xenotime-type ScPO4 (110) surface, 4.7 Å slab; PBE; ionisation energy: 7.84 eV
ordered Zr0.75Ti0.25C (Pm-3m, #221), neutral Zr vacancy, 32-atom supercell; r2SCAN; density of electronic states g(E) within roughly 0.4 eV on either side of the Fermi level: 0.247 states/eV per atom
ordered Ge0.2Si0.8C (R3m, #160); PET-MAD-S 1.6+D3(BJ) (machine-learned potential); V/N: 10.6 A^3/atom
ordered Hf0.5Zr0.5GeO4 (C2, #5), neutral O vacancy (site 2 of 2), pure-element reservoirs, 24-atom supercell; PBEsol (remark: doubtful: it relaxed to a cell whose proportions differ from the given one's by over 8%); energy of formation: 4.09 eV
CrPSe4 (C2/m), sheet, 1 layer; LDA; work function: 5.25 eV
KMgScN2 (potassium magnesium scandium nitride) (P-4m2, #115); HSE06; computed largest Eg near the Fermi energy: 2.498 eV; computed E_LUMO − E_HOMO: 2.498 eV
ordered Zn0.5Hg0.5Te (11-20) surface (R3m, #160), 9.0 Å slab; r²SCAN+rVV10; computed Eg: 1.44 eV
ordered Ge0.75Si0.25 (100) surface (C2/m, #12), d_slab = 19.5 Å, hydrogen termination; LDA; CBM depth below vacuum: 3.94 eV
Si; PET-MAD-S 1.6 (machine-learned potential); compression modulus: 87 GPa [experiment: bulk modulus = 99 GPa (experimental reference value)]
AlBN2 (P3m1), (11-20) surface, 8.6 Å film; WC (remark: doubtful: it includes the strain energy of another functional's geometry); E_surf: 1.14 J m⁻²
Co3Pd (Pm-3m); SevenNet-0 (machine-learned potential); formation enthalpy: 0.06 eV per atom
AgW intermetallic (Pm-3m, #221); r2SCAN; density of electronic states g(E) within roughly 0.4 eV on either side of the Fermi level: 0.994 states/eV per atom